First-principles data

Crystal, Symmetry, Method, Atomic volume [Å3/atom]
CaCuO2, "P4/mmm, #123", DFT-r2SCAN, 12
Rb3Ag2MnBr8, "P-3m1, #164", r2SCAN+U+rVV10, 33